Crystal  Symmetry  Theory  Result
orthorhombic Co6TaTi5  Cmmm, no. 65  r2SCAN  resistivity times mean free path along worst axis 12.0 ×10⁻¹⁶ Ω m²; spin polarisation of current 40 %
orthorhombic Zn8Au2Cu3  Cmmm, no. 65  r2SCAN  resistivity times mean free path along worst axis 11.6 ×10⁻¹⁶ Ω m²
CaScPt2Al  I-4m2  r2SCAN  resistivity times mean free path along worst axis 16.5 ×10⁻¹⁶ Ω m²
Ru5Si3  Pbam  r2SCAN  resistivity times mean free path along worst axis 23.8 ×10⁻¹⁶ Ω m²
Pt3Sb  I4/mmm  r2SCAN  resistivity times mean free path along worst axis 168 ×10⁻¹⁶ Ω m²
tetragonal InMo2Ti3  P4/mmm, no. 123  r2SCAN  resistivity times mean free path along worst axis 50.2 ×10⁻¹⁶ Ω m²
monoclinic CoHf2Ge2  C2/m, no. 12  r2SCAN  resistivity times mean free path along worst axis 32.3 ×10⁻¹⁶ Ω m²
SrRhGa  Pnma  r2SCAN  resistivity times mean free path along worst axis 49.4 ×10⁻¹⁶ Ω m²
monoclinic Zn4Au2Mg3  C2/m, no. 12  r2SCAN  resistivity times mean free path along worst axis 12.9 ×10⁻¹⁶ Ω m²
rhombohedral Al9Zn3S16  R3m, no. 160  r2SCAN  resistivity times mean free path along worst axis 87.4 ×10⁻¹⁶ Ω m²
hexagonal SnNb4GeC2  P-6m2, no. 187  r2SCAN  resistivity times mean free path along worst axis 23.5 ×10⁻¹⁶ Ω m²
tetragonal Al6PtLa  P4/mmm, no. 123  r2SCAN  resistivity times mean free path along worst axis 27.7 ×10⁻¹⁶ Ω m²
orthorhombic MnZrP  Pnma, no. 62  r2SCAN  resistivity times mean free path along worst axis 57.5 ×10⁻¹⁶ Ω m²; spin polarisation of current -30 %
tetragonal SnGa4Zn3La2  P-4m2, no. 115  r2SCAN  resistivity times mean free path along worst axis 61.4 ×10⁻¹⁶ Ω m²
Hf3NbV8  R3m  r2SCAN  resistivity times mean free path along worst axis 18.7 ×10⁻¹⁶ Ω m²; spin polarisation of current 36 %
Ca2Pd5Sn3  Cmc21  r2SCAN  resistivity times mean free path along worst axis 57.6 ×10⁻¹⁶ Ω m²